First-principles data

CoNi2Sn4 [R-3m] was studied in DFT (PBEsol), where its unit-cell edge length a equals 4.048 Å and its c-axis lattice parameter equals 26.46 Å.